Relaxed structures from a DFT study of As on Al's site at the As core of the 30° Shockley partial in AlAs (F-43m)

They can include metastable forms and reference structures, such as a clean host or a free molecule. Learned potentials proposed many of the starting structures, and made any amorphous part.

The defect in the dipole's cell (Al287As289), relaxed in r2SCAN:
576
Lattice="21.4726 -19.6914 0.9582 20.3661 19.6914 -0.876 0 0 16.0645" pbc="T T T"
As 12.516 9.42 -0.379
Al 14.853 10.232 -0.253
Al 28.77 10.25 -0.305
As 17.223 6.148 -0.208
As 24.189 6.135 -0.173
Al 19.548 6.958 -0.173
Al 26.501 6.951 -0.227
As 19.521 9.416 -0.182
As 26.468 9.41 -0.227
Al 21.842 10.232 -0.174
As 14.878 12.694 -0.224
Al 24.162 13.513 -0.159
Al 24.26 3.677 -0.12
As 21.846 12.693 -0.133
Al 17.211 13.51 -0.146
As 17.275 15.97 -0.053
As 24.195 15.98 -0.07
Al 19.607 16.805 -0.025
Al 13.021 -2.914 0.236
Al 26.909 -2.863 0.221
As 29.343 -6.957 0.382
Al 10.751 -6.304 0.448
As 10.787 -3.897 0.416
As 31.691 -3.6 0.371
Al 31.671 -6.085 0.474
As 8.404 -6.996 0.608
Al 6.143 -2.898 0.764
Al 34.045 -2.821 0.832
As 6.248 -0.388 0.949
As 41.27 -0.423 1.084
Al 38.97 0.411 1.141
Al 3.957 0.459 1.053
As 34.208 -0.378 1.234
As 4.223 2.901 1.228
Al 6.58 3.663 1.256
As 9.612 -0.594 1.431
As 6.659 6.126 1.382
Al 34.541 3.749 1.481
As 34.584 6.199 1.514
Al 9.003 6.924 1.546
As 32.234 3.022 1.638
Al 11.346 10.261 1.608
As 11.445 2.802 1.657
As 13.707 6.136 1.702
Al 29.955 7.013 1.661
As 29.939 9.461 1.68
Al 13.764 3.676 1.774
Al 27.724 3.684 1.83
As 20.712 6.137 1.843
As 27.664 6.147 1.774
Al 16.04 6.954 1.787
Al 23.03 6.954 1.835
As 16.023 9.414 1.767
As 23 9.413 1.829
Al 18.352 10.229 1.824
Al 25.315 10.232 1.79
As 25.312 12.693 1.83
As 30.079 -0.431 1.92
As 18.462 2.865 1.884
As 25.421 2.86 1.893
Al 20.781 3.68 1.899
As 18.365 12.689 1.864
Al 20.688 13.51 1.885
As 23.258 -0.422 2.031
Al 11.778 0.366 1.957
Al 18.611 0.411 2.04
Al 25.563 0.402 2.001
As 20.736 15.971 1.977
Al 23.053 16.806 1.963
As 16.308 -0.411 2.077
As 18.754 -16.817 2.216
Al 21.067 -15.985 2.18
Al 21.14 -6.147 2.243
As 21.082 -3.691 2.168
Al 16.437 -2.868 2.188
Al 23.399 -2.876 2.176
As 21.14 -13.525 2.251
Al 16.525 -12.689 2.309
Al 23.461 -12.702 2.259
As 16.532 -10.234 2.327
As 23.49 -10.244 2.281
Al 18.844 -9.42 2.282
Al 25.82 -9.436 2.326
As 18.824 -6.963 2.257
As 25.813 -6.975 2.293
Al 14.181 -6.157 2.333
As 14.137 -3.697 2.275
As 28.099 -3.693 2.269
Al 9.586 -2.93 2.314
Al 30.421 -2.833 2.307
Al 32.21 0.669 2.306
Al 28.141 -6.151 2.365
As 30.496 -10.288 2.467
Al 11.895 -9.444 2.461
As 11.882 -6.995 2.484
As 32.839 -6.951 2.514
Al 7.252 -6.169 2.633
Al 35.183 -6.161 2.731
As 7.288 -3.705 2.725
As 35.238 -3.7 2.821
Al 37.591 -2.887 2.92
As 2.816 -0.42 3.02
As 7.628 0.271 2.984
As 37.813 -0.433 3.126
Al 0.527 0.422 3.052
Al 35.511 0.371 3.223
As 7.762 2.812 3.284
As 35.66 2.854 3.448
Al 33.431 6.998 3.541
Al 10.193 3.55 3.605
As 10.165 6.044 3.586
As 12.507 9.403 3.639
Al 31.142 3.826 3.678
As 31.101 6.26 3.665
Al 12.503 6.924 3.688
Al 28.782 10.254 3.703
As 14.944 2.857 3.82
As 28.887 2.86 3.826
As 17.212 6.132 3.809
As 24.194 6.139 3.84
Al 19.539 6.948 3.844
Al 26.505 6.963 3.785
As 19.515 9.407 3.833
As 26.474 9.421 3.787
Al 14.843 10.227 3.764
Al 21.837 10.226 3.841
As 14.865 12.693 3.794
As 21.951 2.859 3.915
Al 17.277 3.674 3.874
Al 24.259 3.679 3.893
As 21.843 12.687 3.882
Al 17.198 13.507 3.874
Al 24.159 13.509 3.854
As 24.198 15.972 3.942
As 19.798 -0.418 4.04
As 26.69 -0.423 4.042
Al 15.068 0.407 4.044
Al 22.097 0.404 4.027
Al 28.993 0.381 3.964
As 17.252 15.968 3.973
Al 19.58 16.804 3.997
As 12.724 -0.426 4.13
As 22.208 -16.808 4.185
Al 17.594 -15.995 4.237
Al 24.532 -15.967 4.2
As 17.609 -3.695 4.192
As 24.578 -3.7 4.206
Al 19.915 -2.874 4.166
Al 26.899 -2.871 4.243
As 17.666 -13.53 4.302
As 24.62 -13.513 4.273
Al 19.98 -12.705 4.266
Al 26.959 -12.719 4.335
As 26.997 -10.253 4.347
As 20.001 -10.244 4.287
Al 15.375 -9.426 4.345
Al 22.321 -9.426 4.286
As 15.355 -6.972 4.325
As 22.308 -6.967 4.26
Al 17.663 -6.151 4.265
Al 24.633 -6.157 4.286
Al 12.954 -2.877 4.27
As 13.07 -10.251 4.436
Al 29.332 -9.431 4.45
As 29.346 -6.954 4.397
As 10.634 -3.625 4.446
As 31.705 -3.593 4.383
Al 10.688 -6.121 4.468
Al 31.675 -6.082 4.488
As 8.399 -6.982 4.617
Al 6.138 -2.872 4.773
Al 34.082 -2.853 4.835
Al 32.279 0.668 4.894
As 6.192 -0.411 5.025
As 41.199 -0.422 5.12
Al 3.928 0.442 5.052
Al 38.904 0.412 5.18
As 4.213 2.887 5.247
As 34.416 -0.445 5.267
Al 6.57 3.65 5.321
As 6.654 6.12 5.384
Al 34.564 3.753 5.48
As 34.593 6.2 5.529
Al 8.998 6.92 5.561
Al 11.343 10.26 5.622
As 11.39 2.782 5.704
As 32.277 2.999 5.658
As 13.69 6.115 5.724
Al 29.95 7.021 5.69
As 29.937 9.465 5.699
Al 13.74 3.65 5.799
Al 27.715 3.688 5.818
As 27.659 6.15 5.786
Al 16.028 6.941 5.802
Al 23.028 6.947 5.849
As 16.016 9.403 5.781
As 22.993 9.404 5.844
Al 18.346 10.221 5.838
Al 25.308 10.216 5.806
As 25.294 12.672 5.848
As 18.465 2.861 5.896
As 25.414 2.86 5.905
Al 20.783 3.676 5.914
As 20.711 6.133 5.857
As 18.361 12.681 5.876
Al 20.683 13.505 5.897
As 16.32 -0.422 6.021
As 30.275 -0.365 5.962
Al 18.62 0.407 6.018
Al 25.532 0.402 6.031
As 20.729 15.965 5.985
Al 23.043 16.806 5.968
As 23.236 -0.426 6.057
As 18.734 -16.817 6.234
Al 21.049 -15.981 6.201
As 21.08 -3.694 6.189
Al 16.439 -2.877 6.186
Al 23.396 -2.879 6.194
Al 11.639 0.375 6.229
As 21.134 -13.521 6.269
Al 16.531 -12.687 6.324
Al 23.455 -12.695 6.281
As 16.534 -10.233 6.346
As 23.49 -10.237 6.299
Al 18.846 -9.42 6.3
Al 25.822 -9.429 6.343
As 18.824 -6.964 6.277
As 25.822 -6.966 6.309
Al 14.187 -6.171 6.332
Al 21.14 -6.15 6.261
As 14.142 -3.715 6.253
As 28.124 -3.671 6.281
Al 30.451 -2.796 6.319
Al 11.894 -9.449 6.439
As 11.881 -7 6.42
Al 28.152 -6.136 6.379
As 30.494 -10.292 6.479
As 32.834 -6.952 6.53
Al 7.236 -6.212 6.65
Al 9.534 -3.003 6.598
As 7.23 -3.765 6.742
Al 35.176 -6.161 6.758
As 35.222 -3.699 6.864
Al 37.572 -2.88 6.95
As 2.776 -0.42 7.02
Al 7.32 0.439 7.045
Al 0.503 0.425 7.058
As 9.514 -0.6 7.243
As 37.757 -0.421 7.19
Al 35.458 0.433 7.312
As 7.768 2.855 7.335
As 35.657 2.891 7.478
Al 10.161 3.606 7.637
As 10.17 6.084 7.607
Al 33.426 7.001 7.551
Al 31.12 3.761 7.67
As 31.11 6.213 7.671
Al 12.506 6.941 7.707
As 12.511 9.415 7.654
Al 28.77 10.238 7.723
As 14.967 2.857 7.832
As 28.853 2.884 7.832
As 17.217 6.14 7.823
Al 26.5 6.947 7.804
As 19.514 9.409 7.849
As 26.466 9.404 7.804
Al 14.849 10.227 7.779
As 14.874 12.69 7.809
Al 29.029 0.434 7.915
As 21.949 2.855 7.933
Al 17.288 3.685 7.885
Al 24.26 3.675 7.911
As 24.188 6.132 7.858
Al 19.543 6.951 7.858
Al 21.835 10.223 7.856
As 21.834 12.682 7.897
Al 17.206 13.507 7.888
Al 24.148 13.499 7.869
As 26.729 -0.414 8.029
Al 15.236 0.412 8.038
Al 22.073 0.399 8.048
As 17.266 15.966 7.982
As 24.167 15.958 7.954
Al 19.594 16.803 8.013
As 12.988 -0.468 8.106
As 19.765 -0.417 8.056
As 22.201 -16.806 8.2
Al 24.528 -15.971 8.219
As 17.596 -3.693 8.206
As 24.587 -3.694 8.219
Al 19.905 -2.872 8.181
Al 17.598 -15.987 8.263
As 17.668 -13.524 8.321
As 24.618 -13.515 8.288
Al 19.98 -12.702 8.287
Al 26.959 -12.725 8.349
As 20.004 -10.242 8.305
Al 22.323 -9.423 8.305
As 15.344 -6.971 8.34
As 22.313 -6.965 8.276
Al 17.655 -6.15 8.281
Al 24.637 -6.152 8.301
Al 13.018 -2.931 8.281
Al 26.91 -2.864 8.252
As 26.996 -10.257 8.361
As 13.052 -10.236 8.445
Al 15.366 -9.428 8.36
As 29.342 -6.957 8.413
As 31.691 -3.6 8.404
Al 29.33 -9.434 8.464
Al 10.746 -6.31 8.478
Al 31.67 -6.085 8.506
As 10.778 -3.897 8.463
As 8.402 -7.011 8.632
Al 6.101 -2.903 8.769
Al 34.045 -2.821 8.866
As 6.129 -0.435 8.968
Al 3.891 0.447 9.045
As 41.235 -0.426 9.149
Al 38.947 0.412 9.19
As 34.211 -0.377 9.27
As 4.225 2.892 9.26
Al 6.588 3.688 9.333
As 6.651 6.147 9.417
Al 34.541 3.748 9.513
As 34.583 6.198 9.544
Al 8.999 6.936 9.585
Al 11.347 10.266 9.64
As 11.443 2.817 9.687
As 32.233 3.021 9.671
As 13.709 6.139 9.735
Al 29.954 7.009 9.693
As 29.938 9.455 9.712
As 9.594 -0.618 9.785
Al 13.769 3.679 9.806
As 27.663 6.144 9.806
Al 16.042 6.955 9.819
As 16.024 9.415 9.799
Al 25.31 10.219 9.821
As 18.464 2.863 9.913
As 25.421 2.858 9.924
Al 20.782 3.678 9.93
Al 27.724 3.682 9.861
As 20.71 6.135 9.873
Al 23.028 6.949 9.866
As 22.995 9.407 9.86
Al 18.352 10.229 9.856
As 18.366 12.689 9.896
As 25.301 12.676 9.858
Al 20.688 13.509 9.917
As 30.08 -0.431 9.952
Al 11.793 0.398 10.037
Al 25.564 0.401 10.031
As 20.738 15.97 10.009
Al 23.056 16.806 9.991
As 16.324 -0.419 10.09
As 23.259 -0.423 10.06
Al 18.622 0.409 10.062
Al 21.056 -15.98 10.221
As 21.083 -3.692 10.199
Al 16.448 -2.876 10.215
Al 23.4 -2.877 10.207
As 18.744 -16.815 10.253
As 21.136 -13.521 10.289
Al 16.525 -12.691 10.342
Al 23.458 -12.7 10.301
As 23.489 -10.241 10.318
Al 18.844 -9.421 10.315
As 18.825 -6.964 10.288
As 25.813 -6.974 10.326
Al 21.141 -6.148 10.275
As 14.153 -3.717 10.301
As 28.098 -3.692 10.301
Al 30.42 -2.832 10.339
Al 32.21 0.669 10.341
As 16.532 -10.236 10.358
Al 25.819 -9.434 10.36
Al 14.19 -6.175 10.361
Al 28.141 -6.15 10.396
Al 9.569 -3.028 10.395
As 30.496 -10.279 10.499
Al 11.899 -9.465 10.484
As 11.892 -7.022 10.498
As 32.84 -6.947 10.546
Al 7.244 -6.206 10.656
As 7.258 -3.755 10.722
Al 35.184 -6.159 10.765
Al 7.505 0.405 10.827
As 35.238 -3.699 10.856
Al 37.591 -2.887 10.958
As 2.825 -0.421 11.059
Al 0.536 0.423 11.097
As 37.809 -0.433 11.18
Al 35.508 0.372 11.266
As 7.826 2.822 11.316
As 35.657 2.856 11.485
Al 10.2 3.595 11.634
As 10.186 6.078 11.618
Al 33.431 6.994 11.573
Al 31.14 3.826 11.712
As 31.1 6.26 11.699
Al 12.516 6.944 11.721
As 12.516 9.419 11.671
Al 28.78 10.247 11.738
As 14.957 2.86 11.849
As 17.218 6.137 11.84
Al 26.504 6.96 11.818
As 26.472 9.417 11.819
Al 14.851 10.237 11.797
As 14.872 12.702 11.827
As 21.952 2.859 11.947
As 28.886 2.859 11.859
Al 17.287 3.68 11.904
Al 24.259 3.679 11.925
As 24.193 6.137 11.872
Al 19.544 6.952 11.876
As 19.519 9.411 11.865
Al 21.841 10.229 11.873
As 21.85 12.691 11.912
Al 17.206 13.513 11.908
Al 24.167 13.511 11.884
Al 28.991 0.381 11.996
As 17.264 15.973 12.007
As 24.221 15.976 11.965
Al 19.596 16.806 12.032
As 12.809 -0.442 12.133
As 19.805 -0.418 12.066
As 26.688 -0.423 12.075
Al 15.124 0.41 12.065
Al 22.101 0.403 12.056
As 22.214 -16.807 12.218
Al 24.545 -15.978 12.233
As 17.615 -3.697 12.223
As 24.576 -3.699 12.239
Al 19.92 -2.873 12.197
Al 17.591 -15.993 12.275
As 17.664 -13.528 12.338
As 24.624 -13.519 12.309
Al 19.977 -12.703 12.304
As 19.999 -10.242 12.323
Al 22.319 -9.424 12.321
As 22.306 -6.966 12.294
Al 17.666 -6.153 12.297
Al 24.632 -6.156 12.32
Al 12.978 -2.898 12.293
Al 26.898 -2.871 12.276
Al 26.959 -12.709 12.374
As 26.997 -10.245 12.382
Al 15.376 -9.431 12.378
As 15.359 -6.978 12.358
As 29.346 -6.949 12.429
As 31.705 -3.59 12.416
As 13.071 -10.257 12.467
Al 29.332 -9.425 12.484
Al 10.707 -6.184 12.49
Al 31.675 -6.079 12.52
As 10.678 -3.71 12.463
As 8.399 -6.991 12.65
Al 6.175 -2.893 12.777
Al 34.081 -2.851 12.869
As 6.416 -0.427 12.908
Al 32.276 0.669 12.93
Al 4.09 0.421 13.016
As 41.228 -0.422 13.171
Al 38.924 0.412 13.224
As 34.41 -0.444 13.306
As 4.267 2.878 13.264
Al 6.623 3.667 13.32
As 6.668 6.133 13.419
Al 34.563 3.755 13.516
As 34.591 6.203 13.565
Al 9.009 6.934 13.593
As 11.422 2.802 13.719
As 32.275 3.001 13.692
Al 29.948 7.022 13.724
As 29.936 9.466 13.736
Al 11.348 10.268 13.655
Al 13.759 3.667 13.828
As 13.706 6.13 13.754
As 27.658 6.15 13.819
Al 16.04 6.953 13.834
As 16.025 9.414 13.813
Al 25.31 10.22 13.839
As 18.47 2.865 13.929
As 25.413 2.86 13.938
Al 20.786 3.68 13.946
Al 27.714 3.688 13.851
As 20.714 6.137 13.89
Al 23.031 6.95 13.881
As 22.996 9.408 13.877
Al 18.355 10.23 13.871
As 18.374 12.691 13.909
As 25.299 12.677 13.881
Al 20.698 13.514 13.929
As 30.272 -0.364 13.995
As 20.76 15.977 14.017
Al 23.083 16.813 13.996
As 16.35 -0.419 14.052
As 23.234 -0.424 14.091
Al 18.64 0.411 14.051
Al 25.53 0.402 14.064
Al 21.058 -15.985 14.233
As 21.078 -3.691 14.224
Al 16.449 -2.875 14.217
Al 23.395 -2.878 14.228
Al 11.734 0.391 14.179
As 18.741 -16.816 14.268
As 21.137 -13.524 14.304
Al 23.458 -12.697 14.313
As 23.491 -10.238 14.332
Al 18.844 -9.418 14.335
As 18.822 -6.961 14.313
As 25.821 -6.964 14.343
Al 21.138 -6.147 14.295
As 14.155 -3.718 14.285
As 28.123 -3.67 14.314
Al 16.529 -12.685 14.359
As 16.532 -10.23 14.383
Al 25.822 -9.427 14.379
Al 14.191 -6.174 14.364
Al 28.152 -6.135 14.413
Al 30.45 -2.795 14.352
As 30.5 -10.28 14.512
Al 11.898 -9.46 14.476
As 11.89 -7.017 14.461
As 32.838 -6.945 14.563
Al 9.571 -3.061 14.568
Al 7.24 -6.206 14.686
Al 35.181 -6.157 14.79
As 7.245 -3.756 14.775
As 35.227 -3.696 14.896
Al 37.578 -2.879 14.981
As 9.65 -0.655 15.001
As 2.928 -0.413 15.027
Al 7.478 0.422 15.012
Al 0.604 0.417 15.078
As 37.761 -0.421 15.221
Al 35.46 0.434 15.345
As 7.809 2.848 15.345
As 35.659 2.893 15.511
As 10.183 6.084 15.634
Al 33.425 7.005 15.59
Al 10.193 3.604 15.664
Al 31.118 3.763 15.703
As 31.11 6.215 15.705
Al 12.514 6.946 15.736
Al 29.027 0.435 15.948
As 14.975 2.865 15.865
As 28.852 2.885 15.865
Al 17.293 3.693 15.918
As 21.949 2.858 15.967
As 13.03 -0.452 16.108
As 19.764 -0.414 16.098
As 26.727 -0.413 16.063
Al 15.265 0.421 16.066
Al 22.072 0.401 16.086
As 22.227 -16.811 16.224
Al 24.553 -15.981 16.227
As 17.593 -3.687 16.246
Al 19.903 -2.869 16.217
Al 17.601 -15.987 16.294
As 24.629 -13.523 16.314
Al 19.981 -12.702 16.318
As 20.004 -10.241 16.338
Al 22.323 -9.422 16.336
As 22.312 -6.964 16.309
Al 24.637 -6.151 16.335
Al 17.652 -6.146 16.317
As 24.586 -3.693 16.253
As 17.668 -13.524 16.354
Al 26.969 -12.727 16.379
As 26.999 -10.258 16.396
Al 15.364 -9.422 16.397
As 15.34 -6.965 16.381
As 13.05 -10.231 16.489
Al 29.332 -9.433 16.498
